DFT results

When an extra Au atom in fluorosilicate glass (SiOF) with 7% F (charge -1, Fermi level at mid-gap, mean over cells' lowest sites) is calculated with r2SCAN+rVV10 on r2SCAN geometries (remark: not checked against measurements; the glass is a bond-switching model), the formation energy in the Au-rich limit (bulk Au reference) is 3.83 eV and the solution energy referenced to the isolated Au atom is 0.02 eV. We ran DFT-r2SCAN on an extra Pd atom in amorphous Ta4N (relaxed from the largest voids, mean over sites) (remark: not checked against measurements; a learned potential made the glass) and found that its formation energy in the Pd-rich limit (bulk Pd reference) is -0.63 eV. When one He atom in amorphous-phase SnO2 (lowest-energy site in one cell, centered 1.9 Å from the nearest atom of the pristine glass, shortest contact He–O 2.27 Å) is calculated with r2SCAN+rVV10 (remark: not checked against measurements; a learned potential made the glass), the solution energy E_sol (gas-phase reference, negative = bound) is 0.43 eV and the zero-point energy (ZPE) contribution to the energy of solution is 0.06 eV. When substitutional Os on the B site in NbB2 (niobium diboride) (No. 191) is calculated with PBEsol on r2SCAN geometries (remark: not checked against measurements), the heat of solution of osmium (references: bulk Os and bulk B) is 3.91 eV. We ran optB86b-vdW on r2SCAN geometries on Sn on Si's site in TiSi (Pnma) (rich limits set by the pure elements or spontaneous vacancies, ignoring other compounds) (remark: not checked against measurements) and found that its solution energy of Sn under Ti-rich conditions, relative to bulk Sn is 0.36 eV and its solution energy of Sn under Si-rich conditions, relative to bulk Sn is 1.91 eV. We ran RPBE on rescaled r2SCAN geometries on C in an interstitial position in TiAlN2 (No. 141) (energetically preferred site, relative to C in diamond) (remark: not checked against measurements) and found that its dissolution energy neglecting zero-point vibrations is 4.36 eV. We ran HSE06 on r2SCAN geometries on Mn_i in amorphous HfSiO4 (charge +4, Fermi level at the gap centre, ⟨lowest-energy site⟩ averaged over the simulation cells) (remark: not checked against measurements; a learned potential made the glass; charge or spin leaves the guest in some cells; this method may prefer other sites) and found that its solution energy referenced to the isolated Mn atom is 0.77 eV. We ran DFT-r2SCAN on Ar in an interstitial position in W (wolfram) (No. 229) (ground-state configuration, Ar in 4-fold W coordination, gaseous Ar as reservoir) (remark: not checked against measurements; the small cell strains the interstitial, raising its energy) and found that its dissolution energy neglecting zero-point vibrations is 15.41 eV and its solution energy E_sol including zero-point energy is 15.49 eV. We ran RPBE on r2SCAN geometries on substitutional Rh on the Si site in WSi2 (tungsten silicide) (No. 139) (element-rich limits at μi = μi(pure element) or where a vacancy formation energy reaches zero, other compounds neglected) (remark: not checked against measurements; may not be converged with the cell's size) and found that its solution energy of Rh under W-rich conditions, relative to bulk Rh is 1.46 eV and its solution energy of Rh under Si-rich conditions, relative to bulk Rh is 1.91 eV. When interstitial In in a-SiCN:H with 21 at.% H (charge +3, Fermi level at the gap centre, ⟨lowest-energy site⟩ averaged over the simulation cells) is calculated with PBEsol on r2SCAN geometries (remark: not checked against measurements; the glass is a bond-switching model; the guest binds to a flaw of the glass in some cells; the glass settled further in some cells), the formation energy in the In-rich limit (bulk In reference) is 3.72 eV and the solution energy referenced to the isolated In atom is 1.00 eV. When Y at a substitutional site in Mo (molybdenum) (No. 229) is calculated with DFT-r2SCAN (remark: not checked against measurements), the Y defect formation energy (reference: elemental bulk Y) is 1.60 eV. We ran r2SCAN+rVV10 on rescaled r2SCAN geometries on the V_Ta–Br complex in TaC (tantalum monocarbide) (No. 225) (Br at Ta vacancy, 5 Ta and 9 C neighbours, host C displaced off lattice sites, vacancy formation included, Br from HBr releasing H2, elemental Ta reference) (remark: not checked against measurements) and found that its dissolution energy neglecting zero-point vibrations is 9.39 eV and its solution energy including r2SCAN zero-point energy is 9.41 eV. We ran r2SCAN+rVV10 on rescaled r2SCAN geometries on S in an interstitial position in IrO2 (iridium dioxide) (No. 136) (lowest-energy site, kick-out configuration with S on the O site, S coordinated by 1 O, host O displaced from lattice sites, S referenced to S2 gas) (remark: not checked against measurements) and found that its dissolution energy neglecting zero-point vibrations is 3.50 eV and its solution energy including r2SCAN zero-point energy is 3.58 eV. When Zn on Zr's site in ZrB2 (P6/mmm) is calculated with RPBE on r2SCAN geometries (remark: not checked against measurements; may not be converged with the cell's size), the heat of solution of zinc (references: bulk Zn and bulk Zr) is 4.47 eV. When interstitial Ge in amorphous SiOCN containing 11% H (charge +2, Fermi level at the gap centre, ⟨lowest-energy site⟩ averaged over the simulation cells) is calculated with DFT-r2SCAN (remark: not checked against measurements; the glass is a bond-switching model), the formation energy in the Ge-rich limit (bulk Ge reference) is 3.90 eV and the solution energy referenced to the isolated Ge atom is 0.02 eV. When an extra Ni atom in amorphous ZnSnO3 (charge +2, Fermi level at mid-gap, mean over cells' lowest sites) is calculated with PBEsol on r2SCAN geometries (remark: not checked against measurements; a learned potential made the glass), the formation energy in the Ni-rich limit (bulk Ni reference) is -0.65 eV and the solution energy referenced to the isolated Ni atom is -6.11 eV. When substitutional Co on the Ru site in RuSi (ruthenium monosilicide) (No. 221) (element-rich limits at μi = μi(pure element) or where a vacancy formation energy reaches zero, other compounds neglected) is calculated with optB86b-vdW on r2SCAN geometries (remark: not checked against measurements; a structure wasn't relaxed in its final electronic state), the solution energy of Co under Ru-rich conditions, relative to bulk Co is 0.26 eV and the solution energy of Co under Si-rich conditions, relative to bulk Co is -0.34 eV. We ran RPBE on r2SCAN geometries on substitutional Hf on the Si site in RhSi (rhodium monosilicide) (No. 62) (remark: not checked against measurements) and found that its heat of solution of hafnium (references: bulk Hf and bulk Si) is 1.23 eV. We ran RPBE on r2SCAN geometries on substitutional Nb on the Co site in CoSi2 (cobalt disilicide) (No. 225) (remark: not checked against measurements) and found that its heat of solution of niobium (references: bulk Nb and bulk Co) is 2.53 eV. When Rh interstitial in hydrogenated amorphous silicon (a-Si:H, 10 at.% H) (charge -1, Fermi level at the gap centre, ⟨lowest-energy site⟩ averaged over the simulation cells) is calculated with PBEsol on r2SCAN geometries (remark: not checked against measurements; a learned potential made the glass; the glass settled further in some cells; this method may prefer other sites), the formation energy in the Rh-rich limit (bulk Rh reference) is -1.42 eV and the solution energy referenced to the isolated Rh atom is -8.10 eV. When an extra Ir atom in organosilicate glass (SiCOH) with CH2 as a quarter of its bridges (charge 0, mean over cells' lowest sites) is calculated with PBEsol on r2SCAN geometries (remark: not checked against measurements; the glass is a bond-switching model), the formation energy in the Ir-rich limit (bulk Ir reference) is 3.99 eV and the solution energy referenced to the isolated Ir atom is -4.39 eV. We ran RPBE on r2SCAN geometries on substitutional K on the Mo site in MoC (molybdenum monocarbide) (No. 187) (remark: not checked against measurements) and found that its heat of solution of potassium (references: bulk K and bulk Mo) is 10.10 eV. We ran DFT-r2SCAN on substitutional Rh on the Mo site in MoN (molybdenum mononitride) (No. 62) (element-rich limits at μi = μi(pure element) or where a vacancy formation energy reaches zero, other compounds neglected) (remark: not checked against measurements; the perfect host can distort, which makes this less sure) and found that its solution energy of Rh under Mo-rich conditions, relative to bulk Rh is 2.48 eV and its solution energy of Rh under N-rich conditions, relative to bulk Rh is 1.46 eV. We ran RPBE on r2SCAN geometries on substitutional Sc on the Ti site in TiAl3 (titanium trialuminide) (No. 139) (element-rich limits at μi = μi(pure element) or where a vacancy formation energy reaches zero, other compounds neglected) (remark: not checked against measurements) and found that its solution energy of Sc under Ti-rich conditions, relative to bulk Sc is 0.31 eV and its solution energy of Sc under Al-rich conditions, relative to bulk Sc is -1.25 eV. When substitutional Sn on the Ta site in Ta2C (ditantalum carbide) (No. 164) (element-rich limits at μi = μi(pure element) or where a vacancy formation energy reaches zero, other compounds neglected) is calculated with PBEsol on r2SCAN geometries (remark: not checked against measurements), the solution energy of Sn under Ta-rich conditions, relative to bulk Sn is 3.25 eV and the solution energy of Sn under C-rich conditions, relative to bulk Sn is 2.25 eV. We ran PBEsol on r2SCAN geometries on Ag on B's site in HfB2 (P6/mmm) (remark: not checked against measurements; may not be converged with the cell's size) and found that its heat of solution of silver (references: bulk Ag and bulk B) is 5.86 eV. When Mn in an interstitial position in Ni3Si (trinickel silicide) (No. 221) is calculated with optB86b-vdW on r2SCAN geometries (remark: not checked against measurements; it pushes an atom of Ni off its site), the Mn defect formation energy (reference: elemental bulk Mn) is 3.62 eV. We ran PBEsol on r2SCAN geometries on W on Ta's site in Ta4N3 (I4/mmm) (vacancy-ordered rock-salt structure, the lowest of the inequivalent sites) (remark: not checked against measurements) and found that its heat of solution of tungsten (references: bulk W and bulk Ta) is 1.35 eV. We ran optB86b-vdW on r2SCAN geometries on interstitial Be in TiSi2 (Fddd) (remark: not checked against measurements) and found that its Be defect formation energy (reference: elemental bulk Be) is 0.89 eV. When B trapped at a vacancy of Al in Ru2Al3 (I4/mmm) (the lowest of the inequivalent Al sites, B next to 4 Ru and 1 Al, including the vacancy's formation, B taken from B2H6 with release of H2, removed Al referred to the pure element) is calculated with DFT-r2SCAN (remark: not checked against measurements), the dissolution energy neglecting zero-point vibrations is 1.49 eV and the solution energy E_sol including zero-point energy is 1.14 eV. We ran PBE0-D3(BJ) on r2SCAN+rVV10 geometries on one Kr atom in amorphous MgSiO3 (at one cell's lowest site, centred 2.69 Å from the nearest atom of the undisturbed glass, closest contact Kr to O 2.85 Å) (remark: not checked against measurements; a learned potential made the glass; bonds of the glass change; counted from a lower form of the glass) and found that its solution energy E_sol (gas-phase reference, negative = bound) is 0.00 eV. We ran RPBE on r2SCAN geometries on Ru_i in amorphous Ta50Si20N30 (largest-void insertion with ionic relaxation, mean of the per-site values) (remark: not checked against measurements; a learned potential made the glass) and found that its formation energy in the Ru-rich limit (bulk Ru reference) is -0.11 eV.